(2×1) Ge(100) with H on every dimer atom, one each, after 3.1 nm⁻² of the H is displaced by F, in-plane supercell area: 1.28 nm2 by r2SCAN+rVV10 (remark: from a provisional projection) => pre-modification mean ICOHP of the Ge-Ge back bonds that survive, at surface Ge that becomes bonded to 1 added F -5.08 eV, mean ICOHP of the intact Ge–Ge back bonds after modification, for surface Ge bonded to 1 added F -5.14 eV